{"compound": "AlInP2(100) (P-4m2) [zincblende (110)] grown on InSe(0001) (R3m)", "method": "r²SCAN+rVV10 with HSE06 band edges", "valence offset (film less substrate) [eV]": -0.0800, "conduction offset (film less substrate) [eV]": 0.983}